Formula  Symmetry  Case  Functional  Calculated band gap [eV]  experiment
AuPdSrAs2  P4/nmm, tetragonal  -  DFT (PBEsol)  0.00  -
Mg2EuSiGe  Cmcm, orthorhombic  -  DFT (PBEsol)  0.00  -
MgTlO6I  P312  -  hybrid DFT (HSE06)  1.94  -
(0 1 0) FeReP surface  Pnma, orthorhombic  3.7 Å film  TM  0.00  -
(1 0 0) B19 AuTi martensite surface  -  9.2 Å film  DFT (PBEsol)  0.00  -
AuY2Mg  -  film, in (110) orientation,, about 8 Å thick, with Cu for the outermost Au  v2-sregTM  0.00  -
(11-20) BeNaP surface  P-6m2, hexagonal  14.6 Å film  mTASK  1.89  -
ordered Rb0.25K0.75CO  Amm2, orthorhombic  -  HSE12  3.80  -
CaNiSi3  I4mm  (100) surface, 6.1 Å film  HSE12s  0.00  -
GaCoRhFe  F-43m, cubic  -  hybrid DFT (HSE06)  0.00  -
(11-20) TlOsO3 surface  R-3, rhombohedral  8.2 Å film  hybrid DFT (HSE06)  0.35  -
(1 0 0) ordered Ga0.6Al0.4Sb surface  C2, monoclinic  19.4 Å film  HISS  1.19  Ga0.6Al0.4Sb (alloy, F-43m): band gap 1.16 eV (300 K, cast ingot, p-type 8.6e17 to 2.8e18 cm-3, optical)
Nb5Se2  I4/mmm  sheet, 1 layer  DFT (r2SCAN)  0.00  -
AlAgO2  -  film, in (100) orientation,, about 11 Å thick, with Na for the outermost Ag  hybrid DFT (HSE06)  2.23  -
ordered Ba0.5Ca0.5B2F8  C2/m, monoclinic  -  DFT (r2SCAN)  8.70  -
(1 0 0) ordered PbSe0.8Te0.2 surface  I4/mmm, tetragonal  8.7 Å film  HISS  1.50  -
Cs2AgCoI6  P-3m1  -  DFT (PBEsol)  0.38  -
Rh2Co4Pt  R3m  -  DFT (PBEsol)  0.00  -
orthorhombic TaLaO4  -  -  mBJ  4.38  -
(1 1 0) SnCa3Se4 surface  P4/mmm, tetragonal  14.7 Å film  hybrid DFT (HSE06)  1.12  -
In4CdSb4S  R3m, rhombohedral  -  DFT-LDA  0.00  -
(1 0 1) Al5CuRh4 surface  P4/mmm, tetragonal  11.6 Å film  DFT (PBEsol)  0.00  -
(1 0 1) RhHf5Sb2 surface  I4/mcm, tetragonal  12.2 Å film  r²SCAN+SOC  0.00  -
(1 1 0) Co5Fe surface  P4/mmm, tetragonal  10.4 Å film  DFT (r2SCAN)  0.00  -
Pb3Mg2S3Se2  R3m, rhombohedral  -  HISS+SOC  0.86  -
Al4CuRu  P4/mmm, tetragonal  -  DFT (r2SCAN)  0.00  -
Cu2IrMg4  -  film, in (0001) orientation,, about 14 Å thick (on the ordered crystal's own axes), with Cd for the outermost Mg  hybrid DFT (HSE06)  0.00  -
(0 1 0) GaIn3NAs3 surface  Cm, monoclinic  10.1 Å film  HSE12s  0.95  -
(1 1 0) Ga5Ni4Ru surface  P4/mmm, tetragonal  6.2 Å film  hybrid DFT (HSE06)  0.00  -
LaPtPdIn  R3m  (11-20) surface, 6.9 Å film  hybrid DFT (HSE06)  0.00  -
(1 1 0) V2Ti3N4 surface  C2/m, monoclinic  11.1 Å film  DFT (PBEsol)  0.00  -
(1 1 0) Pd3Ca2 surface  Cmce, orthorhombic  9.4 Å film  hybrid DFT (HSE06)  0.00  -